Q: What does G0W0@ωB97X-D3(BJ)//ωB97X-D3(BJ) give for gaseous Ru(allyl)2(CO) (name: bis(allyl)(carbonyl)ruthenium) (remark: not checked against measurements)?
A: The electron binding energy of occupied level 13, numbered downward from the highest with degenerate levels taken together is 14.9 eV, the electron binding energy of occupied level 14, numbered downward from the highest with degenerate levels taken together is 15.1 eV, the electron binding energy of occupied level 15, numbered downward from the highest with degenerate levels taken together is 15.2 eV, the electron binding energy of occupied level 16, numbered downward from the highest with degenerate levels taken together is 16.4 eV, the electron binding energy of occupied level 17, numbered downward from the highest with degenerate levels taken together is 18.2 eV and the electron binding energy of occupied level 18, numbered downward from the highest with degenerate levels taken together is 18.7 eV.

Q: What does G0W0@ωB97X-D3(BJ)//ωB97X-D3(BJ) give for gaseous Pt(OAc)2 (name: bis(acetato)platinum) (remark: not checked against measurements)?
A: The electron binding energy of occupied level 13, numbered downward from the highest with degenerate levels taken together is 14.9 eV, the electron binding energy of occupied level 14, numbered downward from the highest with degenerate levels taken together is 16.5 eV, the electron binding energy of occupied level 15, numbered downward from the highest with degenerate levels taken together is 16.6 eV, the electron binding energy of occupied level 16, numbered downward from the highest with degenerate levels taken together is 16.9 eV, the electron binding energy of occupied level 17, numbered downward from the highest with degenerate levels taken together is 17.3 eV and the electron binding energy of occupied level 18, numbered downward from the highest with degenerate levels taken together is 18.9 eV.

Q: What does G0W0@ωB97X-D3(BJ)//ωB97X-D3(BJ) give for gaseous InMe(tBu) (name: (tert-butyl)(methyl)indium) (remark: not checked against measurements)?
A: The electron binding energy of occupied level 13, numbered downward from the highest with degenerate levels taken together is 21.3 eV, the electron binding energy of occupied level 14, numbered downward from the highest with degenerate levels taken together is 22.1 eV, the electron binding energy of occupied level 15, numbered downward from the highest with degenerate levels taken together is 23.6 eV, the electron binding energy of occupied level 16, numbered downward from the highest with degenerate levels taken together is 23.9 eV and the electron binding energy of occupied level 17, numbered downward from the highest with degenerate levels taken together is 25.0 eV.